DFT results

crystal  theory  remark  result
single Y atom adsorbed on a suspended 2H-MoSe₂ monolayer  HSE06  the same atoms are lower as another defect; such sites, shapes and spins missed their lab check  vertical height of Y above the outermost atomic layer of the monolayer, charge state +1 1.93 Å; Bader (QTAIM) charge of the Y atom, q = +1 1.35 e; shortest Y–Se interatomic distance at charge 0 2.72 Å; vertical height of Y above the outermost atomic layer of the monolayer, charge state 0 1.94 Å; Bader (QTAIM) charge of the Y atom, q = 0 1.20 e; shortest Y–Se interatomic distance at charge -1 2.68 Å
single Y atom adsorbed on a suspended 2H-MoTe₂ monolayer  HSE06  such sites, shapes and spins missed their lab check  vertical height of Y above the outermost atomic layer of the monolayer, charge state -1 1.99 Å; Bader (QTAIM) charge of the Y atom, q = -1 1.04 e